According to DD-PBE0 on HSE06 geometries, a vacancy of Hf in HfSiO4 in I41/amd (charge -3, spin 1/2, about Cs symmetry, nucleus: Si with 4 O at 1.60 to 1.69 Å, 1.69 Å from the atom with the most spin) (remark: this charge is never the stable one) has a ∫(ρ↑ − ρ↓) dV over the atom's Voronoi cell of -0.004 electrons.
According to HSE06, Fe on Si's site in diamond cubic Si in Fd-3m (charge 0, spin 2, about Cs symmetry, nucleus: Fe with 4 Si at 2.39 to 2.44 Å, part of the defect and with the most spin) has a ∫(ρ↑ − ρ↓) dV over the atom's Voronoi cell of 3.622 electrons, a net s-electron spin within the atom's projector augmented-wave sphere of 0.029 electrons, a PAW-sphere p spin population of the atom of 0.093 electrons and an atomic d spin population ρd (PAW sphere) of 3.237 electrons.